First-principles data

V_Cu-mediated Ti_Cu diffusion in fcc Cu (path: the lowest for long-range travel) was studied in PBEsol, where its migration energy ΔEm equals 0.73 eV. rhombohedral InGaZnO₄ (R3m) with Al substituting for 25% of the In (3.1×10²¹ dopants per cm³) (Ga and Zn on separate crystal planes, periodically arranged neutral dopants, cell fixed to the undoped r2SCAN one, spin-orbit interaction omitted) was studied in TASK on r2SCAN geometries (remark: not checked against measurements), where its relative conduction band velocity at EF assuming one electron per dopant (doped over undoped, with the dopant-array band-folding correction) equals 0.95, its unfolded conduction-band spectral weight at the Fermi level expected for one electron per dopant equals 95 %, its site-projected CB weight on Al (at the filling level for 1 electron/dopant) equals 1.0 % and its projected weight of the undoped conduction band on the atom to be replaced, at the level one electron per dopant would reach equals 5.8 %. C at a vacancy trap site in Ir (Fm-3m) (C in 5-fold Ir coordination) was studied in r2SCAN, where its nearest C–Ir separation equals 2.00 Å and its C–vacancy distance (vacancy on the nearest ideal Ir site) equals 1.83 Å. Co₂ZrSi₂ (I4/mmm) was studied in r2SCAN+SOC (remark: not checked against measurements), where its SF, summed over both spins equals 23.7 Å⁻², its mean Fermi velocity vF equals 5.12 ×10⁵ m/s and its density of states at the Fermi level equals 0.412 states/(eV atom). the gas-phase dissociative electron attachment e⁻ + ZnMe2(thf) → ZnMe(thf) + CH3⁻ (thf: tetrahydrofuran) was studied in r2SCAN-D4//ωB97X-D3(BJ) (remark: not checked against measurements), where its Eth (thermochemical, 0 K) equals 3.10 eV. Within HSE06 (partly with r2SCAN force constants) + T-matrix and Boltzmann transport, C on N's site in BN (F-43m) (charge -1, no free-carrier scattering, 1e20 defects/cm³) (remark: the same calculation in r2SCAN missed its lab check on dopants that give free carriers; the defect's scattering is probably a little low) is found to have an average defect scattering rate of 3 THz phonons from the force-constant difference alone of 0.00092 ns⁻¹, an average defect scattering rate of 4 THz phonons from the force-constant difference alone of 0.0035 ns⁻¹, an average defect scattering rate of 6 THz phonons from the force-constant difference alone of 0.023 ns⁻¹, an average defect scattering rate of 8 THz phonons from the force-constant difference alone of 0.081 ns⁻¹, an average defect scattering rate of 12 THz phonons from the force-constant difference alone of 0.46 ns⁻¹ and an average defect scattering rate of 16 THz phonons from the force-constant difference alone of 2.6 ns⁻¹. Within harmonic transition-state theory on rev-vdW-DF2, the reaction Ta(CH3OH)(NH)* → Ta(NH)* + CH3OH* on N-terminated ε-TaN(10-11) (remark: this method missed its lab check on barriers) is found to have a lg(k_fwd/s⁻¹) at 200 °C of 1.8, a lg(k_fwd/s⁻¹) at 300 °C of 3.9, a lg(k_fwd/s⁻¹) at 400 °C of 5.3 and a lg(k_rev/s⁻¹) at 300 °C, site-normalised, unit coverages of 2.8. An O atom (bonded to 3 In and 1 Zn; 3.94 Å from the defect) at an O vacancy holding two H (charge +2; as one H on metal and a hydroxyl; the missing O was bonded to 2 In and 1 Zn; nearest metals In at 1.9 Å, Zn at 2.3 Å, In at 2.6 Å, Ga at 2.9 Å and Ga at 3.3 Å) in amorphous In-Ga-Zn oxide (In:Ga:Zn = 3:2:1) was studied in r2SCAN (remark: not checked against measurements; a learned potential made the glass; without the cell's charged background, about 0.2 eV higher per unit of positive charge; with the core hole its sign may differ), where its initial-state oxygen 1s core-electron binding energy minus its mean value in the film without defects equals 0.39 eV and its O 1s binding energy shift in the initial-state approximation, relative to the same atom without the defect equals -0.01 eV. Within PBEsol at r2SCAN's lattice, Hᵢ in zinc blende GaAs (charge -1, C3v symmetry, local vibrational mode: the 2nd highest of 2, a bend or wag of H across its bond to Ga, 2-fold degenerate) is found to have a harmonic mode frequency ω (64-site supercell, Brillouin zone sampled at one point) of 714 1/cm. AlTiAu₂ (Fm-3m) was studied in HSE06 (remark: not checked against measurements; the lattice has imaginary phonons at 295 K in one or more functionals; this method has a lower state, which isn't used), where its G/A (ballistic) across (001) equals 0.527 ×10¹⁵ S/m², its G/A (ballistic) across (110) equals 0.547 ×10¹⁵ S/m², its G/A (ballistic) across (111) equals 0.590 ×10¹⁵ S/m² and its ballistic conductance per area, mean over all planes equals 0.558 ×10¹⁵ S/m². Within r2SCAN, the Σ9 (114)[1-10] symmetric tilt grain boundary in rock-salt HfN is found to have a minimum Hf-Hf distance of 3.06 Å, a shortest Hf-N contact of 2.02 Å and a minimum N-N distance of 2.85 Å. Within HSE06 on r2SCAN geometries, an O atom (bonded to 1 In, 1 Ga and 1 Zn; 3.28 Å from the defect) at interstitial H (charge +1; as a hydroxyl; nearest metals In at 2.8 Å, In at 2.8 Å, Ga at 2.8 Å, In at 2.9 Å and Ga at 2.9 Å) in low-density amorphous structure of InGaZnO₄ at 4.75 grams per cubic centimetre (remark: such values missed their lab check; a learned potential made the glass) is found to have a C_Q(¹⁷O) of 3.97 MHz.